Simulation summary

Q: What does DFT (r2SCAN) give for orthorhombic B2CrNb [Amm2, no. 38]?
A: The imaginary part of the dielectric constant due to interband transitions at 0.5 eV is 46, the imaginary part of the dielectric constant due to interband transitions at 0.75 eV is 43, the imaginary part of the dielectric constant due to interband transitions at 1 eV is 36, the imaginary part of the dielectric constant due to interband transitions at 1.25 eV is 25, the imaginary part of the dielectric constant due to interband transitions at 1.5 eV is 19 and the imaginary part of the dielectric constant due to interband transitions at 2 eV is 21.

Q: What does DFT (r2SCAN) give for fct FePt?
A: The imaginary part of the dielectric constant due to interband transitions at 3 eV is 17 and the imaginary part of the dielectric constant due to interband transitions at 5 eV is 6.8.

Q: What does DFT (r2SCAN) give for orthorhombic AgCa6Ir2 [Immm, no. 71]?
A: The imaginary part of the dielectric constant due to interband transitions at 3 eV is 7.2 and the imaginary part of the dielectric constant due to interband transitions at 5 eV is 3.9.

Task: estimate the r2SCAN+rVV10 result for monoclinic CaLaSe4Sr2 [P2/m, no. 10].
Answer: imaginary part of the dielectric constant due to interband transitions at 3 eV 0.26 and imaginary part of the dielectric constant due to interband transitions at 5 eV 6.5